First-principles data

DFT (PBE) predicts that a sheet of VReS4 (on the lattice of MoReS4) has an ionization potential (IP) of 5.58 eV.